Calculated properties

Q: What does DD-r²SCAN give for the Ta(Hf)–N(O) center in m-HfO2 (at the O site with 4 Hf neighbors (average distance 2.20 Å), spin moment 0 μB in the 0 charge state and 1 μB in the -1 charge state)?
A: The transition level above valence band (0/-1) is 5.47 eV and the transition level below conduction band (0/-1) is 1.11 eV.

Task: estimate the r²SCAN+rVV10 result for the reaction Zn(C2H5)2(g) → ZnC2H5* + C2H5* (dissociative adsorption; ZnC2H5 goes to the N atom and C2H5 to the Al atom) at two bonded surface atoms (bare Al and bare N) on clean AlN(11-20) surface (simulation box cross-sectional area: 1.07 nm2) (remark: the path is probably at a poor site; charges from the smooth valence density).
Answer: total Bader charge of the atoms that came from the gas (with the products adsorbed) -0.26 e